{"compound": "monoclinic HgSb2S2Cl2", "space_group": "C2/m", "method": "DFT (r2SCAN)", "average nearest-neighbor distance at the 3-coordinate S site [Å]": 2.611}